First-principles data

compound, space group, system, functional, remark, result
Rh, Fm-3m, "free-standing 0.83 nm diameter [100] nanowire, 15 atoms per repeat, 300 K, current along the wire", PBEsol on rescaled r²SCAN geometries, not checked against measurements; functionals differ widely on its moments, ballistic conductance Gb 8.37 G₀; ballistic conductance per unit cross-sectional area 1.21 ×10¹⁵ S/m²; ballistic conductance per area normalized to the bulk value 0.505; conductivity relative to bulk at the same constant relaxation time 0.145; relative contribution of the majority spin channel to the total ballistic conductance 44 %
bare Mo(110) vs. a-HfO₂ (6.7 OH/nm²), -, "initial uptake of MoCl5 after the inhibitor butylphosphonic acid (100 Pa; a full layer wherever it stays), precursor partial pressure 10 Pa", transition-state theory on r²SCAN+rVV10 (no better than guessing on published processes), "this method missed its lab check on sticking probabilities; first steps on ideal surfaces, not a film's selectivity; one patch of a glass that a learned potential made; the limits are for a further step that takes 1 s or no time; this approach missed its lab check on selectivity; uptake on HfO2 may be too high", "lower bound on log10 of the ratio of uptake rates, Mo(110) to HfO₂, at 250 °C -30.4; upper limit of log10 of the uptake rate on Mo(110) over that on HfO₂ at 250 °C 7.2"
gaseous AuCl2, -, name: gold dichloride, ωB97X-D3(BJ), -, net Hirshfeld charge on the Au atom 0.35 e; Hirshfeld charge on each Cl atom -0.17 e; net Hirshfeld spin population at the Au site 0.41; Hirshfeld spin population on each Cl atom 0.30
BBr₃(a) → BBr₂(a) + Br(a) on the Mo(111) facet, -, -, harmonic transition-state theory on optB88-vdW//rev-vdW-DF2, the same calculation in rev-vdW-DF2 missed its lab check on barriers; a reactant or product has no intact minimum, log₁₀ of the forward rate constant kf (s⁻¹) at 200 °C 12.6; log₁₀ of the forward rate constant kf (s⁻¹) at 300 °C 12.6; log₁₀ of the forward rate constant kf (s⁻¹) at 400 °C 12.6; reactive sticking coefficient at 300 °C (log10) 0.0